Calculated properties

Formula; Method; Remark; Result
melt-quenched amorphous 63.3In2O3·13SnO2·23.7ZnO; r²SCAN+rVV10; a learned potential made the glass; "constant-volume specific heat (harmonic approximation, 100 K) 0.170 J g⁻¹ K⁻¹; constant-volume specific heat (harmonic approximation, 150 K) 0.246 J g⁻¹ K⁻¹; constant-volume specific heat (harmonic approximation, 200 K) 0.303 J g⁻¹ K⁻¹; constant-volume specific heat (harmonic approximation, 250 K) 0.344 J g⁻¹ K⁻¹; constant-volume specific heat (harmonic approximation, 300 K) 0.373 J g⁻¹ K⁻¹; constant-volume specific heat (harmonic approximation, 400 K) 0.408 J g⁻¹ K⁻¹"
amorphous Al47Si21Hf19Ti13 oxide; r²SCAN+rVV10; a learned potential made the glass; "constant-volume specific heat (harmonic approximation, 100 K) 0.179 J g⁻¹ K⁻¹; constant-volume specific heat (harmonic approximation, 150 K) 0.292 J g⁻¹ K⁻¹; constant-volume specific heat (harmonic approximation, 200 K) 0.387 J g⁻¹ K⁻¹; constant-volume specific heat (harmonic approximation, 250 K) 0.465 J g⁻¹ K⁻¹; constant-volume specific heat (harmonic approximation, 300 K) 0.526 J g⁻¹ K⁻¹; constant-volume specific heat (harmonic approximation, 400 K) 0.612 J g⁻¹ K⁻¹"
melt-quenched amorphous (ZnO)0.571(In2O3)0.161(ZrO2)0.186(Ga2O3)0.081; r²SCAN+rVV10; a learned potential made the glass; "constant-volume specific heat (harmonic approximation, 100 K) 0.201 J g⁻¹ K⁻¹; constant-volume specific heat (harmonic approximation, 150 K) 0.291 J g⁻¹ K⁻¹; constant-volume specific heat (harmonic approximation, 200 K) 0.359 J g⁻¹ K⁻¹; constant-volume specific heat (harmonic approximation, 250 K) 0.408 J g⁻¹ K⁻¹; constant-volume specific heat (harmonic approximation, 300 K) 0.443 J g⁻¹ K⁻¹; constant-volume specific heat (harmonic approximation, 400 K) 0.487 J g⁻¹ K⁻¹"
a-Fe64Hf19B17 (at.%); r2SCAN; a learned potential made the glass; "constant-volume specific heat (harmonic approximation, 100 K) 0.176 J g⁻¹ K⁻¹; constant-volume specific heat (harmonic approximation, 150 K) 0.235 J g⁻¹ K⁻¹; constant-volume specific heat (harmonic approximation, 200 K) 0.270 J g⁻¹ K⁻¹; constant-volume specific heat (harmonic approximation, 250 K) 0.291 J g⁻¹ K⁻¹; constant-volume specific heat (harmonic approximation, 300 K) 0.305 J g⁻¹ K⁻¹; constant-volume specific heat (harmonic approximation, 400 K) 0.321 J g⁻¹ K⁻¹"
melt-quenched amorphous Zr0.34La0.31Mg0.24Hf0.11O1.33N0.18; r²SCAN+rVV10; a learned potential made the glass; "constant-volume specific heat (harmonic approximation, 500 K) 0.462 J g⁻¹ K⁻¹; constant-volume specific heat (harmonic approximation, 600 K) 0.475 J g⁻¹ K⁻¹"
a-W64B36 (at.%); r2SCAN; a learned potential made the glass; "constant-volume specific heat (harmonic approximation, 500 K) 0.188 J g⁻¹ K⁻¹; constant-volume specific heat (harmonic approximation, 600 K) 0.193 J g⁻¹ K⁻¹"
a-Hf-Zr-Al-O (cation ratio Hf:Zr:Al = 49:29:22); r²SCAN+rVV10; a learned potential made the glass; "constant-volume specific heat (harmonic approximation, 500 K) 0.423 J g⁻¹ K⁻¹; constant-volume specific heat (harmonic approximation, 600 K) 0.439 J g⁻¹ K⁻¹"
amorphous Ta31Hf28Ti21Ge20 oxide; r²SCAN+rVV10; a learned potential made the glass; "constant-volume specific heat (harmonic approximation, 500 K) 0.417 J g⁻¹ K⁻¹; constant-volume specific heat (harmonic approximation, 600 K) 0.433 J g⁻¹ K⁻¹"
melt-quenched amorphous Ge48Se52 (at.%); r²SCAN+rVV10; a learned potential made the glass; "constant-volume specific heat (harmonic approximation, 500 K) 0.323 J g⁻¹ K⁻¹; constant-volume specific heat (harmonic approximation, 600 K) 0.324 J g⁻¹ K⁻¹"
melt-quenched amorphous Sb21S79 (at.%); r²SCAN+rVV10; a learned potential made the glass; "constant-volume specific heat (harmonic approximation, 500 K) 0.471 J g⁻¹ K⁻¹; constant-volume specific heat (harmonic approximation, 600 K) 0.476 J g⁻¹ K⁻¹"
a-Hf-Ti-Ta-O (cation ratio Hf:Ti:Ta = 63:27:10); r²SCAN+rVV10; a learned potential made the glass; "constant-volume specific heat (harmonic approximation, 100 K) 0.130 J g⁻¹ K⁻¹; constant-volume specific heat (harmonic approximation, 150 K) 0.197 J g⁻¹ K⁻¹; constant-volume specific heat (harmonic approximation, 200 K) 0.251 J g⁻¹ K⁻¹; constant-volume specific heat (harmonic approximation, 250 K) 0.291 J g⁻¹ K⁻¹; constant-volume specific heat (harmonic approximation, 300 K) 0.321 J g⁻¹ K⁻¹; constant-volume specific heat (harmonic approximation, 400 K) 0.360 J g⁻¹ K⁻¹"
melt-quenched amorphous Zr0.58Hf0.27La0.15O1.22N0.47; r²SCAN+rVV10; a learned potential made the glass; "constant-volume specific heat (harmonic approximation, 500 K) 0.408 J g⁻¹ K⁻¹; constant-volume specific heat (harmonic approximation, 600 K) 0.421 J g⁻¹ K⁻¹"
amorphous Co48Fe30Nb11P11; r2SCAN; a learned potential made the glass; "constant-volume specific heat (harmonic approximation, 100 K) 0.230 J g⁻¹ K⁻¹; constant-volume specific heat (harmonic approximation, 150 K) 0.311 J g⁻¹ K⁻¹; constant-volume specific heat (harmonic approximation, 200 K) 0.352 J g⁻¹ K⁻¹; constant-volume specific heat (harmonic approximation, 250 K) 0.375 J g⁻¹ K⁻¹; constant-volume specific heat (harmonic approximation, 300 K) 0.389 J g⁻¹ K⁻¹; constant-volume specific heat (harmonic approximation, 400 K) 0.404 J g⁻¹ K⁻¹"
melt-quenched amorphous H9N17Si74 (2.413 g/cc); r²SCAN+rVV10; a learned potential made the glass; "constant-volume specific heat (harmonic approximation, 500 K) 0.909 J g⁻¹ K⁻¹; constant-volume specific heat (harmonic approximation, 600 K) 0.947 J g⁻¹ K⁻¹"
melt-quenched amorphous Ge22S78 (at.%); r²SCAN+rVV10; a learned potential made the glass; "constant-volume specific heat (harmonic approximation, 100 K) 0.304 J g⁻¹ K⁻¹; constant-volume specific heat (harmonic approximation, 150 K) 0.401 J g⁻¹ K⁻¹; constant-volume specific heat (harmonic approximation, 200 K) 0.465 J g⁻¹ K⁻¹; constant-volume specific heat (harmonic approximation, 250 K) 0.505 J g⁻¹ K⁻¹; constant-volume specific heat (harmonic approximation, 300 K) 0.532 J g⁻¹ K⁻¹; constant-volume specific heat (harmonic approximation, 400 K) 0.562 J g⁻¹ K⁻¹"
amorphous C67Si22H11 at 2.117 g/cm³; r²SCAN+rVV10; a learned potential made the glass; "constant-volume specific heat (harmonic approximation, 100 K) 0.209 J g⁻¹ K⁻¹; constant-volume specific heat (harmonic approximation, 150 K) 0.379 J g⁻¹ K⁻¹; constant-volume specific heat (harmonic approximation, 200 K) 0.540 J g⁻¹ K⁻¹; constant-volume specific heat (harmonic approximation, 250 K) 0.686 J g⁻¹ K⁻¹; constant-volume specific heat (harmonic approximation, 300 K) 0.815 J g⁻¹ K⁻¹; constant-volume specific heat (harmonic approximation, 400 K) 1.02 J g⁻¹ K⁻¹"